Q: What does r2SCAN meta-GGA give for Mg8Ir2Ag [C2/m]?
A: The N_5d(EF) of Ir in states/(eV·Ir atom) is 0.31 and the N_4d(EF) of Ag in states/(eV·Ag atom) is 0.029.

Q: What does r2SCAN meta-GGA give for Ni2FeLa [P63/mmc]?
A: The N_5d(EF) of La in states/(eV·La atom) is 0.66, the N_4f(EF) of La in states/(eV·La atom) is 0.055, the N_3d(EF) of Fe in states/(eV·Fe atom) is 0.77 and the N_3d(EF) of Ni in states/(eV·Ni atom) is 0.45.

Q: What does r2SCAN meta-GGA give for Au4AgCu3 [Pmma]?
A: The N_3d(EF) of Cu in states/(eV·Cu atom) is 0.097, the N_4d(EF) of Ag in states/(eV·Ag atom) is 0.051 and the N_5d(EF) of Au in states/(eV·Au atom) is 0.074.

Task: estimate the r2SCAN meta-GGA result for Ta3C2 [R-3c].
Answer: N_5d(EF) of Ta in states/(eV·Ta atom) 0.66 and N_2p(EF) of C in states/(eV·C atom) 0.17